First-principles data

binary-encounter-Bethe (BEB) theory on G0W0 levels//ωB97X-D3(BJ) gives gaseous SiFCl2 (name: dichlorofluorosilyl radical) (remark: not checked against measurements) an electron-impact TICS at 70 eV of 10.2 Å², an electron-impact TICS at 100 eV of 9.94 Å², an electron-impact TICS at 200 eV of 7.93 Å², an electron-impact TICS at 500 eV of 4.67 Å² and an electron-impact TICS at 1000 eV of 2.84 Å².

binary-encounter-Bethe (BEB) theory on G0W0 levels//ωB97X-D3(BJ) gives gaseous SnMe2(OMe)2 (name: dimethoxodimethyltin) (remark: not checked against measurements) an electron-impact TICS at 70 eV of 20.0 Å², an electron-impact TICS at 100 eV of 19.6 Å², an electron-impact TICS at 200 eV of 15.6 Å², an electron-impact TICS at 500 eV of 9.18 Å² and an electron-impact TICS at 1000 eV of 5.57 Å².

binary-encounter-Bethe (BEB) theory on G0W0 levels//ωB97X-D3(BJ) predicts that gaseous As(SH) (name: (sulfanyl)arsenic) (remark: not checked against measurements) has an electron-impact TICS at 70 eV of 8.61 Å², an electron-impact TICS at 100 eV of 7.87 Å², an electron-impact TICS at 200 eV of 5.71 Å², an electron-impact TICS at 500 eV of 3.12 Å² and an electron-impact TICS at 1000 eV of 1.84 Å².

binary-encounter-Bethe (BEB) theory on G0W0 levels//ωB97X-D3(BJ) gives gaseous LaMe2(OH) (name: hydroxodimethyllanthanum) (remark: not checked against measurements) an electron-impact TICS at 70 eV of 16.2 Å², an electron-impact TICS at 100 eV of 15.5 Å², an electron-impact TICS at 200 eV of 12.0 Å², an electron-impact TICS at 500 eV of 6.93 Å² and an electron-impact TICS at 1000 eV of 4.17 Å².